We ran r2SCAN on a (114)-oriented surface of CaY2Au6 (#139) and found that its vacuum work function is 3.4 eV.

We ran PBEsol on Ta2OsAl3 (P63/mmc) and found that its ρ_calc is 11.54 g/cm3, its signed distance to the hull of all other phases (positive above) is 5 meV per atom and its DOS at the Fermi level is 0.55 per eV per atom.

When a (011)-oriented surface of λ-LaBO3 is calculated with r2SCAN, the surface energy σ is 0.9 J/m2.

When Ge2W3O13 (P1) is calculated with r2SCAN, the volume is 15 A^3/atom.

We ran r2SCAN+rVV10, from the optical spectrum on Ga7Hf8N8S2Cl4 (#147) (wavelength: 633, thickness: 10) and found that its intraband plasma energy ħω_p is 5.08 eV.

When Mo2C8O2NCl4 (#38) (wavelength: 633, thickness: 10) is calculated with PBEsol, from the optical spectrum, the intraband plasma energy ħω_p is 3.32 eV.

When InN (#160) is calculated with r2SCAN, the net spin moment is 0.0 Bohr magnetons per atom.

When NaTi2BrCl8 (#4) is calculated with r2SCAN+U+rVV10, the shear modulus is 8 GPa and the Young's modulus E is 21 GPa.

We ran r2SCAN on BeGaNS (#156) (temperature: 300, grain: 20) and found that its c-axis phonon thermal conductivity κph at T = 300 K (Boltzmann transport equation, r²SCAN meta-GGA) is 32.68 W/m·K.

We ran Boltzmann equation in the hybrid HSE06 on LaZnSiH (#156) (temperature: 300) and found that its HSE06 lattice thermal conductivity κ_lat at 300 K, averaged over x, y and z is 7.8 W/m·K, its lattice thermal conductivity along the least conductive direction at 300 K (BTE, HSE06) is 6.47 W/m·K, its HSE06 Boltzmann-transport lattice thermal conductivity anisotropy (highest/lowest direction) at 300 K is 1.30, its average phonon linewidth-to-frequency ratio at 300 K from the Boltzmann transport equation with HSE06 is 2.05 % and its proportion of lattice thermal conductivity due to interband phonon tunnelling at 300 K (Boltzmann transport, HSE06) is 0.54 %.

When Cu2MgO3 (Pmmn) is calculated with r2SCAN+U, the max. atomic moment is 0.63 μB, the μ0M is 0.00 T and the E(lowest non-FM order) − E(FM) is -85 meV per magnetic atom. Experimentally, it has an ordered moment of 0.32 μB (for Cu).

We ran r2SCAN+rVV10 on Ba3La2Ge2S4 (#166) and found that its ρ_calc is 5.08 g/cm3, its signed distance to the hull of all other phases (positive above) is 22 meV per atom, its crystal binding energy relative to isolated atoms is 5.21 eV/atom and its DOS at the Fermi level is 0.28 per eV per atom.